Computed values

Calculations on a defect pair of Li at an interstitial site and a Lu substitutional on Hf (Li(i)–Lu(Hf)) in monoclinic hafnium oxide in No. 14 (charge +1, spin 1/2, about C1 symmetry, nucleus: Hf with 7 O at 2.04 to 2.22 Å, 2.14 Å from the atom with the most spin) with HSE06 (remark: the isotropic part lacks core polarization) yield a ¹⁷⁷Hf A-tensor eigenvalue of smallest magnitude of -17.6 MHz, a principal component of A(¹⁷⁷Hf) with the second-largest magnitude of -18.8 MHz and a largest-magnitude principal value of the ¹⁷⁷Hf hyperfine tensor of -20.4 MHz.